First-principles data

At the r2SCAN+rVV10 level, rock-salt LiF (100) grown on rhombohedral BaTiO3 (11-20) shows a work of separation of 0.485 J/m2, a minimum distance across the interface d_min of 1.96 Å and a potential step due to the interface dipole of -0.145 eV.

At the r2SCAN+rVV10 with HSE06 band edges level, cubic CdTe (111)A with a trigonal MgCl2 (0001) overlayer, lattice match 3 shows a hole barrier from MgCl2 into CdTe of -4.07 eV and an electron barrier from CdTe into MgCl2 of 1.64 eV.

At the r2SCAN+rVV10 level, tetragonal TaMoN (001) grown on rock-salt MgO (100) (remark: this method failed a lab check: work of separation) shows a work of separation of 2.53 J/m2.

According to r2SCAN+rVV10 with HSE06 band edges, a cubic YPd3 (100)/cubic BaZrO3 (100) Schottky contact (remark: this method failed a lab check: a barrier's change between two metals on one substrate) has a Schottky barrier to the conduction band of 0.710 eV and a Schottky barrier to the valence band of 3.97 eV.

At the r2SCAN+rVV10 level, P63/mmc BN(0001) on F-43m InP(110) shows a work of separation of 0.256 J/m2, a minimum distance across the interface d_min of 3.35 Å and a potential step due to the interface dipole of -0.301 eV.

According to r2SCAN+rVV10, the (111) surface plane of indium sulfide InS (Fm-3m, No. 225) (remark: perhaps lowered by a distortion) has a γ_surf of 0.14 J/m2.

At the r2SCAN+rVV10 level, rutile RuO2 (110) grown on β-WP2 (010) shows a work of separation of 1.83 J/m2, a minimum distance across the interface d_min of 1.57 Å and an interfacial contact potential of 0.499 eV.

At the DFT (r2SCAN) level, TlInTeO6 (P321, No. 150) shows a volume of 12.9 A^3/atom.